wurtzite AlN [P63mc], Be on Al's site next to interstitial H, charge -1, spin 1/2, about Cs symmetry, nucleus: Al with 4 N at 1.87 to 1.90 Å, 4.0 Å from the atom with the most spin
functional: HSE06 hybrid DFT
remark: this charge is never the stable one; the isotropic part lacks core polarization
smallest-magnitude principal component of A(²⁷Al): 21.3 MHz
aluminum-27 A-tensor principal value ranked second by magnitude: 21.4 MHz
principal ²⁷Al hyperfine coupling of largest magnitude: 28.4 MHz

α-Al2O3, C_{O}-Zr_{Al} associate, charge 0, spin 1/2, about C1 symmetry, nucleus: Al with 6 O at 1.85 to 1.98 Å, 4.56 Å from the atom with the most spin
functional: HSE06 hybrid DFT
remark: the isotropic part lacks core polarization
smallest-magnitude principal component of A(²⁷Al): 5.92 MHz
aluminum-27 A-tensor principal value ranked second by magnitude: 5.95 MHz
principal ²⁷Al hyperfine coupling of largest magnitude: 8.42 MHz